Within PBE, zinc blende Sn0.5Ge0.5 (under uniaxial strain of +0.5% in the [111] direction) is found to have a calculated band gap of 0.00 eV.
Within PBEsol, RuCo2NiSi8 (Cm) (+1% uniaxial strain along [001]) is found to have a volume of 13.3 Å³ per atom.
Within PBE+D3(BJ), VHfSSe3 (P3m1, #156) (under uniaxial strain of +2% in the [11-20] direction) is found to have a mean transverse strain of -0.448 %.
Al2NP (R-3m, #166) was studied in MACE-MPA-0 (machine-learned potential) (remark: without LO-TO splitting), where its highest zone-center phonon frequency equals 341 cm⁻¹.